{"compound": "tetragonal Hf2N2O", "space_group": "#139", "method": "PBEsol", "remark": "doubtful", "basal-plane (⊥ c) lattice thermal conductivity at T = 300 K [W m-1 K-1]": 31.07}
{"compound": "SrLu2S2H4", "space_group": "I4/mmm", "system": "+1% uniaxial strain along [100]", "method": "AM05", "volume [Å3/atom]": 14.2}
{"compound": "Pt2Si", "space_group": "Fm-3m", "method": "PBEsol", "remark": "without LO-TO splitting", "maximum zone-center phonon frequency (no LO-TO splitting) [cm-1]": 338}
{"compound": "orthorhombic Ta3Nb3Mo2WMn3", "space_group": "#44", "method": "r2SCAN+rVV10", "theoretical energy gap [eV]": 0.00}
{"compound": "rhombohedral NaSbF6", "space_group": "#148", "method": "PBEsol", "elastic modulus C33 [GPa]": 21.28, "elastic modulus C44 [GPa]": 13.92, "Poisson's ratio νH in the Hill approximation": 0.075, "polycrystalline longitudinal elastic wave velocity vl [km/s]": 2.185, "polycrystalline transverse sound velocity [km/s]": 1.481, "θD from elastic constants [K]": 190.4}
{"compound": "monoclinic potassium magnesium copper sulfide KMgCuS2", "space_group": "#13", "method": "PBEsol", "remark": "doubtful", "hole effective mass mh* harmonically averaged over directions [m_0]": 1.397}
{"compound": "orthorhombic Ti-Pt-Pd compound Ti2PtPd", "space_group": "#65", "method": "MACE-MPA-0 (machine-learned potential)", "min. optical phonon freq. at Γ (imag. as negative) [cm-1]": 85.35}
{"compound": "Ni2In-type MnCoGe", "method": "PBEsol+DMFT", "maximum PM-phase persistent d-shell moment [μB]": 3.139, "maximum equal-time d-shell moment [μB]": 3.380}
{"compound": "tetragonal sodium lithium fluoride NaLi2F3", "space_group": "#139", "method": "PET-MAD-S 1.6 (machine-learned potential)", "E_f [eV per atom]": -3.01}
{"compound": "orthorhombic vanadium selenide VSe2", "space_group": "#61", "method": "HSE06", "remark": "doubtful: it relaxed to a cell whose proportions differ from the given one's by over 8%", "volume [Å3/atom]": 19.5}
{"compound": "Hf4PtAg", "space_group": "P4/mmm", "method": "HSE06", "average DOS within approximately ±0.2 eV of the Fermi level [states/eV per atom]": 0.450, "Hill-averaged shear modulus GH [GPa]": 61.12, "Young's modulus (Voigt–Reuss–Hill average) [GPa]": 159.0, "elastic modulus C11 [GPa]": 227.5, "elastic modulus C12 [GPa]": 80.78, "elastic modulus C13 [GPa]": 106.4}
{"compound": "monoclinic ordered Si0.5Sn0.5", "space_group": "#8", "method": "PBEsol", "average DOS within approximately ±0.2 eV of the Fermi level [states/eV per atom]": 0.080}